With RPBE, we obtain for CeOs₂B₂ (space group Fddd) (compare: elements) a RPBE equilibrium volume of 15.21 A^3/atom, a RPBE formation energy of -0.486 eV per atom and a largest magnetic moment on any atom in GGA-RPBE of 0.00 μ_B.